1. orthorhombic VWMoSi6 (Fmm2, No. 42), (100) surface, 4.5-Å-thick slab: GGA-PBE specific surface energy 2.08 J m⁻²
2. trigonal ordered AlP0.25As0.5Sb0.25 (P3m1, No. 156), (11-20) surface, 4.1-Å-thick slab: vdW-DF-cx (remark: doubtful: it includes the strain energy of another functional's geometry) specific surface energy 0.74 J m⁻²
3. tetragonal ThPt2Si2 (P4/nmm, No. 129), neutral interstitial Si, 30-site supercell, all Δμ = 0 relative to the elemental phases: r²SCAN energy of formation 3.45 eV
4. monoclinic ZrTa5C6 (C2/m, No. 12), (100) surface, 9.6-Å-thick slab: r²SCAN (remark: doubtful: it includes the strain energy of another functional's geometry) specific surface energy 3.60 J m⁻²
5. cubic Co4AlFe3 (Im-3m, No. 229): GGA-PBE magnetic moment 1.76 μB per atom
6. trigonal Ti2NbN3 (P-3m1, No. 164), N-site C (next to 6 Ti), 1 out of 12: GGA-PBE cell length a 3.039 Å, unit-cell parameter c 7.540 Å, average bond length at the dopant site (6 nearest neighbors) 2.126 Å, change in cell volume per atom 0.490 %
7. rhombohedral ordered Ge0.25Sn0.375Si0.375 (R3m, No. 160): WC (remark: doubtful: it includes the strain energy of another functional's geometry) E_f 0.12 eV atom⁻¹
8. trigonal TaVC (P3m1, No. 156), (11-20) surface, 7.5-Å-thick slab: MACE-MPA-0 (machine-learned potential) specific surface energy 3.02 J m⁻²
9. hexagonal ZrVS4 (P-6m2, No. 187), S-site Cl (next to 3 Zr), 1-in-16 doping, with +1% equibiaxial strain parallel to (0001): r²SCAN DOS within ~0.4 eV of EF 0.310 states/eV per atom, degree of spin polarisation around EF 3.57 %, net spin magnetisation per cell 3.35 μ_B, highest spin magnetic moment among all atomic sites 1.084 μ_B
10. VSi2 (vanadium disilicide), thin film exposing the (0001) face, roughly 11 Å in thickness, outermost V sites occupied by Mo: r²SCAN (remark: doubtful) electron work function 4.23 eV
11. orthorhombic TiGeSi (Fdd2, No. 43), (010) surface, 10.7-Å-thick slab: LDA DOS within ~0.2 eV of EF 0.640 states/eV per atom
12. Si2GeSn (P3m1), (11-20) surface, 4.1 Å film, hydrogen-capped: LDA electron affinity 2.78 eV